Simulation summary

orthorhombic NiYGe (Pnma, #62), neutral Ge vacancy (V_Ge), 24-atom host supercell by DFT-HSE06 -> density of states within about 0.4 eV of the Fermi energy 0.396 states/eV per atom
tetragonal ZnPd2V(110) surface (P4/mmm, #123), slab thickness = 3.9 Å by DFT-HSE06 -> vacuum work function 4.5 eV
tetragonal Ir9Ti2Sc (P4/mmm, #123), Ag dopant on an Ir site (Ag_Ir) (site 1 of 4), doped with 11.1% silver by DFT-HSE06 -> density of states within about 0.4 eV of the Fermi energy 0.558 states/eV per atom
tetragonal Zn2Pt3(110) surface (P4/mmm, #123), slab thickness = 7.9 Å by DFT-r2SCAN -> mean nearest-neighbour distance 2.627 Å, slab thickness between the outermost nuclei 6.247 Å, minimum atomic pair distance r_min 2.584 Å
rhombohedral Al2Mo3Ti3(10-10) surface (R32, #155), slab thickness = 8.1 Å by DFT-HSE06 -> theoretical band-gap energy 0.0 eV
orthorhombic Ba2SiTe4 (Ama2, #40) by SCAN (remark: doubtful: it includes the strain energy of another functional's geometry) -> ΔEf -1.2 eV per atom
RbZnInAs2 (C2/m), (100) surface, 20.2 Å film by DFT-PBEsol -> surface energy γ 0.4 J/m^2
Al(001) surface, slab thickness = 12.0 Å by DFT-r2SCAN -> density of states within about 0.2 eV of the Fermi energy 0.394 states/eV per atom
tetragonal CuMgP (P4/nmm, #129) by DFT-HSE06 -> theoretical largest energy gap near the Fermi level 0.684 eV, theoretical HOMO-LUMO gap 0.684 eV
orthorhombic RuZr2Si2 (Immm, #71) by DFT-r2SCAN -> average volume per atom 17 Å³ per atom
Ti10NiSnSb4 (C2), neutral Ti vacancy (6-fold site), 32-atom cell by DFT-r2SCAN -> density of states within about 0.4 eV of the Fermi energy 1.031 states/eV per atom
monoclinic Mo3Ge4Si2 (C2/m, #12), neutral Mo vacancy (V_Mo) (next to 5 Ge and 5 Si), 27-atom host supercell, chemical potentials taken from the elemental phases by DFT-HSE06 (remark: doubtful: it includes the strain energy of another functional's geometry) -> ΔEf 3.5 eV
orthorhombic Hf4SiC2 (Cmcm, #63) by DFT (LDA) -> theoretical band-gap energy 0.0 eV
cubic ZnIr2Zr (Fm-3m, #225) by DFT-HSE06 -> density of states within about 0.4 eV of the Fermi energy 0.091 states/eV per atom
orthorhombic W5Ta7 (Cmmm, #65), neutral W-on-Ta antisite defect (W_Ta) (next to 8 Ta), 24-atom simulation cell, W-rich chemical potentials by DFT-PBEsol -> ΔEf -0.3 eV
monoclinic Ga2In2Se3Te (Pm, #6) by PET-OMAD-S+D3(BJ) (machine-learned potential) -> ΔEf -0.4 eV per atom